Simulation summary

When P63/mmc Zr(10-10) on P63mc BeO(10-10) is calculated with r²SCAN+rVV10, the shortest interatomic distance across the interface is 2.27 Å and the interface dipole potential step ΔV is 0.735 eV.